Task: estimate the r2SCAN result for neutral V_Se (site 2 of 2) in Hg₆SSe₂Te₃ (P3m1) (36-atom cell).
Answer: mean outward displacement of first-shell atoms from the defect site -0.026 Å and maximum host-atom displacement Δr_max 2.136 Å

Task: estimate the PBE+D3(BJ) result for neutral Se_Pd (next to 6 Te) in ordered PdTeSe₀.₅S₀.₅ (P3m1) (36-atom cell).
Answer: mean outward displacement of first-shell atoms from the defect site 0.153 Å and maximum host-atom displacement Δr_max 0.188 Å